First-principles data

crystal & symmetry & system & functional & remark & result \\
\hline
rhombohedral LaAlO3 & R-3c & Si on Al's site next to interstitial H & DFT-r2SCAN & - & E$_{bind}$ ($\mathrm{Si_{Al}}$ (q = +1) + $\mathrm{H_{i}}$ (q = -1) → ($\mathrm{Si_{Al}}$–$\mathrm{H_{i}}$) (q = 0), positive means attraction) 0.14 eV \\
cubic diamond (C) & - & As–P complex ($\mathrm{As_{C}}$–$\mathrm{P_{C}}$) & DFT-HSE06 & - & E$_{bind}$ ($\mathrm{As_{C}}$ (q = +1) + $\mathrm{P_{C}}$ (q = 0) → ($\mathrm{As_{C}}$–$\mathrm{P_{C}}$) (q = +1), positive means attraction) -1.16 eV \\
theta-Al$_{2}$O$_{3}$ & - & Si–vacancy complex ($\mathrm{Si_{Al}}$–$\mathrm{v_{O}}$) & DFT-HSE06 & some electrons of Si_Al–v_O(-4) may be the host's own; Si_Al–v_O(-4) may not be converged & E$_{bind}$ (n-type limit, E$_{F}$ = E$_{c}$, positive means attraction) 1.47 eV \\
beta-Ga2O3 & C2/m & vacancy of O next to a vacancy of O & DFT-r2SCAN & - & E$_{bind}$ ($\mathrm{v_{O}}$ (q = 0) + $\mathrm{v_{O}}$ (q = +2) → ($\mathrm{v_{O}}$–$\mathrm{v_{O}}$) (q = +2), positive means attraction) 0.55 eV; E$_{bind}$ ($\mathrm{v_{O}}$ (q = 0) + $\mathrm{v_{O}}$ (q = 0) → ($\mathrm{v_{O}}$–$\mathrm{v_{O}}$) (q = 0), positive means attraction) 0.14 eV \\